According to DFT-HSE06, BiB2Se4 (P4/nnc) has a calculated E_g^dir of 2.72 eV and a calculated band-gap energy (incl. SOC) of 1.73 eV. At the DFT-r2SCAN level, Er2O2(CN2) (P-3m1) (remark: 4f levels left out) shows a calculated E_g^dir of 4.41 eV.